{"formula": "Cl-doped 2H-MoSe2 (P63/mmc) with 2.08% of Se sites substituted (6.7×10²⁰ cm⁻³)", "case": "bulk layered crystal, periodic array of neutral dopants, at the undoped r2SCAN+rVV10 lattice, site symmetry 3m, no spin-orbit coupling", "xc": "r2SCAN on r2SCAN+rVV10 geometries", "remark": "the same calculation in HSE06 missed its lab check; another form is close in energy, and other methods may prefer it; the sampled k-points may miss some valleys", "m*_opt (undoped host + jellium, same electron concentration) [mₑ]": 0.673, "unscreened ħω_p (undoped host, same electron count, jellium background) [eV]": 1.17}
{"formula": "surface-hydroxylated m-HfO2(-111) (2.3 OH_t and 2.3 OH_br per nm²)", "case": "surface O atom (bonded to H and Hf, and to Cr of the adsorbate; accepting an H bond from O; 0.1 Å above the adsorbate-free surface's top heavy atom) beside the adsorbed product of the step Cr(CO)6 → Cr(CO)5* + CO, coverage 0.76 per nm²", "xc": "r2SCAN+rVV10", "remark": "the product may have lower forms", "O–H bond length [Å]": 0.97, "O–Hf bond length [Å]": 2.15, "O–Cr bond length to the adsorbate [Å]": 2.17, "accepted H-bond length (H···acceptor, O donor) [Å]": 1.91}
{"formula": "CO(ads) on Rh(100)", "case": "1.16 nm² cell", "xc": "rev-vdW-DF2", "remark": "a forced packing, past saturation; lies above a mixture of thinner and denser layers in rev-vdW-DF2", "integral adsorption energy per adsorbate at 14.6 nm⁻² (negative if bound) [eV]": -1.57}
{"formula": "single Co atom adsorbed on a pseudomorphic Cu bilayer on Ru(0001)", "xc": "RPBE", "remark": "not checked against measurements; the added element's arrangement is assumed", "exchange diffusion barrier with a surface atom [eV]": 0.569}
{"formula": "amorphous ternary oxide containing indium and gallium in a mole ratio of 2 to 1", "case": "In atom (bonded to 6 O; to 5 O without the defect; 3.66 Å from the defect) at an O vacancy (charge +2; the missing O was bonded to 3 In and 1 Ga; nearest metals In at 2.3 Å, Ga at 2.4 Å, In at 2.5 Å, In at 3.2 Å and Ga at 3.5 Å)", "xc": "r2SCAN", "remark": "not checked against measurements; a learned potential made the glass; without the cell's charged background, about 0.2 eV higher per unit of positive charge; with the core hole its sign may differ", "initial-state In 1s core-level shift (CLS) from the mean In binding energy in the defect-free film [eV]": 0.15, "ΔE_B(In 1s, initial state) with respect to the same site in the defect-free cell [eV]": 0.19}
{"formula": "clean platinum (111) surface", "case": "ordered monolayer of the sulfonic acid C12H26O3S (R-SO3H → RSO3* + ½ H2, R = dodecyl), 3.75 molecules per nm², 1 per cell", "xc": "optB88-vdW on rev-vdW-DF2 geometries", "remark": "not checked against measurements; noisy by about 0.05 eV", "work function of the surface without the monolayer [eV]": 6.00}
{"formula": "O vacancy in low-density a-InGaZnO4 (density 5.24 g/cm³)", "case": "168-atom sample no. 6", "xc": "r2SCAN", "remark": "a learned potential made the glass; not checked against measurements; the RPA puts such levels lower in energy", "energy of the conduction band minimum relative to the (+2/0) transition level, between each charge state's most favourable site [eV]": -0.14}
{"formula": "atomic Cl adsorbed on the Al-terminated (110) surface of D0₂₃ ZrAl3", "case": "1.47 nm² cell", "xc": "rev-vdW-DF2", "work function Φ at 9.5 nm⁻² [eV]": 5.06, "average net Bader charge on each adsorbate at 9.5 nm^-2 [e]": -0.82, "work function Φ at 10.2 nm⁻² [eV]": 4.87, "average net Bader charge on each adsorbate at 10.2 nm^-2 [e]": -0.83}
{"formula": "bixbyite yttria", "case": "beryllium hopping between interstitial positions, path: the lowest for long-range travel, charge +2", "xc": "r2SCAN", "remark": "not checked against measurements", "migration barrier E_m [eV]": 2.02}
{"formula": "gaseous MoCpMe(CO)", "case": "name: carbonyl(cyclopentadienyl)(methyl)molybdenum", "xc": "binary-encounter-Bethe (BEB) theory on G0W0 levels//ωB97X-D3(BJ)", "remark": "not checked against measurements; a ground state's spin is unsure", "total electron impact ionisation cross-section at 50 eV [Å²]": 24.0, "total electron impact ionisation cross-section at 70 eV [Å²]": 25.1, "total electron impact ionisation cross-section at 100 eV [Å²]": 24.3, "total electron impact ionisation cross-section at 200 eV [Å²]": 19.2, "total electron impact ionisation cross-section at 500 eV [Å²]": 11.3, "total electron impact ionisation cross-section at 1000 eV [Å²]": 6.84}
{"formula": "gallium nitride", "case": "nearest-neighbor F_i–Cd_Ga pair, charge -1, spin 1/2, about C1 symmetry, nucleus: Ga with 4 N at 1.88 to 1.95 Å, 1.88 Å from the atom with the most spin", "xc": "PBEsol on HSE06 geometries", "remark": "the isotropic part lacks core polarization", "A_iso(⁶⁹Ga) [MHz]": -87.4, "b(⁶⁹Ga) (axial hf term, A∥ = a + 2b) [MHz]": 5.69}
{"formula": "ZrO2(-111) (monoclinic, clean surface)", "case": "Si atom (in Cl2Si; bonded to 2 Cl, and to 2 O of the surface) of the adsorbed product of the step SiCl3* → SiCl2* + Cl* (earlier: Si2Cl6 dissociates at its bond to SiCl3; SiCl3 = trichlorosilyl), coverage 0.75 per nm²", "xc": "r2SCAN ΔSCF on r2SCAN+rVV10 geometries", "remark": "not checked against measurements; the product may have lower forms", "ΔBE(Si 2p3/2) vs. Si bonded to 3 Cl and Si in Si2Cl6(g) [eV]": -1.94, "Si 2p3/2 BE shift due to initial-state effects (ref. Si bound to 3 Cl and Si in Si2Cl6 vapour) [eV]": -1.26, "core-hole screening contribution to the Si 2p3/2 binding energy shift with respect to Si bound to 3 Cl and another Si in gaseous Si2Cl6 [eV]": -0.68}